Calculated properties

Calculations on interstitial O near the interface of HfSiO4 on Si(001) (0.8 Å into the Si from interface 2, the lower (001) face of Si against HfSiO4, bonded to 2 Si at charge 0, bonded to 1 Hf + 1 Si at charge -2) with HSE (remark: one site in one model) yield a total spin magnetisation in charge state 0 of 0.00 Bohr magnetons, a length of the shortest bond formed by the O atom, with Si, charge state 0 of 1.614 Å and an IAO atomic charge of O for the defect in charge state 0 of -0.91 e.
With HSE, we obtain for interstitial H near the SiO2/Si(110) interface (0.3 Å from interface 1 into the Si, q = +1: bonded to 1 Si, q = -1: bonded to 1 Si) (remark: one site in one model; its rebonding leaves an atom further out short of a bond) a total spin magnetisation in charge state 0 of 1 Bohr magnetons, a length of the shortest bond formed by the H atom, with Si, charge state 0 of 1.487 Å, an IAO atomic charge of H for the defect in charge state 0 of -0.13 e and a largest atomic Hirshfeld spin population, on Si, charge state 0 of 0.42 Bohr magnetons.
Calculations on one Ne atom on free-standing graphene with a trivacancy (at the vdW adsorption minimum) with HSE06-D3(BJ) on r²SCAN+rVV10 geometries yield a M_tot (spin) of 1 Bohr magnetons.
With HSE, we obtain for a Si dangling bond (backed by three Si) with P in place of the Si near the interface of SiO2 on Si0.75Ge0.25(001) strained to Si (0.8 Å into the Si0.75Ge0.25 from interface 2) (remark: one site in one model) a total spin magnetisation in charge state 0 of 0.00 Bohr magnetons, a length of the shortest bond formed by the P atom, with Si, charge state 0 of 2.314 Å and an IAO atomic charge of P for the defect in charge state 0 of -0.25 e.
With HSE, we obtain for O at an interstitial site near the interface between (11-20)-oriented 4H-SiC and its SiO2 overlayer (7.4 Å deep in the 4H-SiC at interface 2, 0 charge state bonded to 1 C + 1 Si, -2 charge state bonded to 4 Si) (remark: one site in one model) a total spin magnetisation in charge state -1 of 1 Bohr magnetons, a length of the shortest bond formed by the O atom, with C, charge state -1 of 1.399 Å, an IAO atomic charge of O for the defect in charge state -1 of -0.67 e and a largest atomic Hirshfeld spin population, on Si, charge state -1 of 0.15 Bohr magnetons.
With HSE, we obtain for an O vacancy with added H and F near the interface of Si4O5N2 on Si(001) (distance from interface 1 into the amorphous Si4O5N2: 0.3 Å) (remark: one site in one model; its depth differs with its charge) a total spin magnetisation in charge state 0 of 0.00 Bohr magnetons.
With HSE, we obtain for an O vacancy near the interface of Al2SiO5 on GaN(0001) (4.8 Å into the amorphous Al2SiO5 from interface 2, the N face, (000-1), of GaN against Al2SiO5, at a site bonded to 3 Al) (remark: one site in one model) a total spin magnetisation in charge state 0 of 0.00 Bohr magnetons and a nearest Al–Al spacing across the vacancy for q = 0 of 2.79 Å.
With rev-vdW-DF2 on r²SCAN+rVV10 geometries, we obtain for one Cl atom on free-standing monolayer 1H-MoS2 with one S vacancy in the upper face (where it lands from above) a M_tot (spin) of 1 Bohr magnetons.
Calculations on an B-for-C substitution at a C dangling bond with three Si back-bonds near the Al2O3/4H-SiC(0001) interface (1.1 Å deep in 4H-SiC, interface 2, C-face (000-1) 4H-SiC/Al2O3) with HSE (remark: one site in one model) yield a total spin magnetisation in charge state +2 of 0.00 Bohr magnetons, a length of the shortest bond formed by the B atom, with Si, charge state +2 of 1.918 Å and an IAO atomic charge of B for the defect in charge state +2 of -0.47 e.
Calculations on interstitial H near the interface of pseudomorphic Al0.5Ga0.5N on GaN(0001) (0.1 Å into the Al0.5Ga0.5N from interface 2, the N face, (000-1), of GaN against Al0.5Ga0.5N, bonded to 1 Ga + 1 N at charge +1, bonded to 2 Al + 1 Ga at charge -1) with HSE (remark: one site in one model) yield a total spin magnetisation in charge state 0 of 1 Bohr magnetons, an IAO atomic charge of H for the defect in charge state 0 of 0.04 e and a largest atomic Hirshfeld spin population, on H, charge state 0 of 0.35 Bohr magnetons.
Calculations on near-interface N_O in an a-HfO2/a-In3GaZn2O8 stack (layer: amorphous HfO2, distance from interface 1: 0.5 Å, bonded atoms: 2 Hf + 1 In + 1 Zn) with HSE (remark: one site in one model) yield a total spin magnetisation in charge state +5 of 0.00 Bohr magnetons, a length of the shortest bond formed by the N atom, with O, charge state +5 of 1.223 Å and an IAO atomic charge of N for the defect in charge state +5 of 0.34 e.
With HSE, we obtain for free-standing 1T-PtSe2 monolayer with Al at the Se site (remark: such sites, shapes and spins missed their lab check) a total spin magnetization for charge state +1 of 2 Bohr magnetons, a minimum Al–Pt distance for defect charge +1 of 2.36 Å, a net atomic charge of Al from Bader analysis, charge state +1 of 1.97 e, a total spin magnetization for charge state 0 of 1 Bohr magnetons, a minimum Al–Pt distance for defect charge 0 of 2.32 Å and a net atomic charge of Al from Bader analysis, charge state 0 of 2.00 e.